Calculated properties

TiRhPtPd [P-1] / r2SCAN / density of states within about 0.4 eV of the Fermi energy 0.619 states/eV per atom / Hill-averaged shear modulus GH 114.0 GPa / E_VRH 294.6 GPa / ν_VRH 0.293 / longitudinal wave speed cL in a polycrystal 5.489 km/s / S-wave velocity of the polycrystalline material 2.971 km/s
trigonal GePd₂ [P31m] / OFR2 / density of states within about 0.4 eV of the Fermi energy 0.239 states/eV per atom
cubic AsCuPd₂ [Fm-3m], neutral antisite Pd on the As sublattice (PdAs), 32-atom host supercell / rev-vdW-DF2 / density of states within about 0.4 eV of the Fermi energy 0.504 states/eV per atom
CrB-type yttrium monosilicide, Pt substitutional on Y (PtY), Pt doping level: 12.5% / WC / density of states within about 0.4 eV of the Fermi energy 0.529 states/eV per atom
Mg3HfZr12 [P4/mmm], Cu substituting for Mg (site 1 of 2), 1 in 6 / PBEsol / density of states within about 0.4 eV of the Fermi energy 1.098 states/eV per atom
OsRuAl4 [Pmc21] / PBEsol / density of states within about 0.4 eV of the Fermi energy 0.387 states/eV per atom
tetragonal Al₄CoNi₂Ti [P4/mmm], neutral Al vacancy (VAl), 32-atom host supercell / HSEsol / density of states within about 0.4 eV of the Fermi energy 0.323 states/eV per atom
tetragonal AgPt₆Zr [P4/mmm], neutral Pt vacancy (VPt) (next to 4 Ag and 8 Pt), 32-atom host supercell / HSE06 / density of states within about 0.4 eV of the Fermi energy 0.612 states/eV per atom
orthorhombic scandium digermanide (ScGe₂) [Cmcm] / HSE06 (remark: doubtful) / density of states within about 0.4 eV of the Fermi energy 0.305 states/eV per atom
hexagonal Ca₂Pd₃Sb [P6₃/mmc], In substitutional on Sb (InSb), 1-in-6 replacement / r²SCAN+SOC / density of states within about 0.4 eV of the Fermi energy 0.457 states/eV per atom
hR24-WB3 [R-3m], P substituting for B, 1 in 24 / r2SCAN / density of states within about 0.4 eV of the Fermi energy 0.151 states/eV per atom
rhombohedral CNb₂Sb [R-3m], Ge substitutional on Sb (GeSb), 1-in-13 replacement / r2SCAN / density of states within about 0.4 eV of the Fermi energy 0.626 states/eV per atom
rhombohedral C₃Ta₅Ti [R3] / HSE06 / density of states within about 0.4 eV of the Fermi energy 0.298 states/eV per atom
tetragonal Cu₁₅In₄ [P4/mmm], Pb substitutional on In (PbIn) (site 1 of 2), Pb doping level: 25% / r²SCAN+rVV10 / density of states within about 0.4 eV of the Fermi energy 0.304 states/eV per atom
trigonal C₅NbSi₃Ta [P3m1], N substitutional on C (NC) (site 3 of 5), N doping level: 6.67% / r2SCAN / density of states within about 0.4 eV of the Fermi energy 0.239 states/eV per atom
YPd4Zn8 [C2/m], neutral Zn vacancy (site 2 of 4), 26-atom cell / PBEsol / density of states within about 0.4 eV of the Fermi energy 0.435 states/eV per atom